First-principles data

- ordered Au2As2.5P0.5 in Cm: SCAN (remark: doubtful: it includes the strain energy of another functional's geometry) formation energy -0.08 eV per atom
- Hf2Sn2Se3S5 in Cm: vdW-DF-cx (remark: doubtful: it includes the strain energy of another functional's geometry) formation energy -1.09 eV per atom
- AgPt3Au2 in C2: MACE-MPA-0 (machine-learned potential) formation energy 0.04 eV per atom
- InGaSSe in P63mc: rev-vdW-DF2 formation energy -0.57 eV per atom
- Th2S3-type Ti2O3: LDA (remark: doubtful: it includes the strain energy of another functional's geometry) formation energy -3.31 eV per atom; vs experimental value: Ti2O3 (β, R-3c): formation enthalpy = -1520.9 kJ/mol (298 K)
- MgInAl10 in C2/m: MACE-MPA-0 (machine-learned potential) formation energy 0.05 eV per atom
- Hf4PtS8Te2, sheet: PBE formation energy -1.15 eV per atom
- Sc3In2N5 in R-3m: PBEsol formation energy -1.19 eV per atom
- ZnSiN2 in P3m1: PBEsol formation energy -0.61 eV per atom
- HfSTe in P3m1: rev-vdW-DF2 formation energy -1.38 eV per atom
- Ta2Pt2SSe7 in Pm: MS2 (remark: doubtful: it includes the strain energy of another functional's geometry) formation energy -0.52 eV per atom
- HgMg4ZnS4Se2 in Cm: PBE formation energy -1.06 eV per atom